{"formula": "Ga3Sc4N7", "sg": "Immm, No. 71", "xc": "DFT (r2SCAN)", "calculated minimum direct band gap [eV]": 1.606}
{"formula": "anatase HfO2", "sg": "I41/amd", "xc": "DFT (LDA)", "remark": "doubtful: it includes the strain energy of another functional's geometry", "ΔE (vs. Pca21 phase) [meV per atom]": 51.81}
{"formula": "MnOsAl", "sg": "P4/nmm", "xc": "MACE-MPA-0 (machine-learned potential)", "frequency of the lowest Γ-point optical mode (negative values denote imaginary frequencies) [cm-1]": 93.21}
{"formula": "Zn3CdSeTeS2", "sg": "Amm2, No. 38", "xc": "PET-MAD-S 1.6 (machine-learned potential)", "ΔH_f [eV atom⁻¹]": -0.8}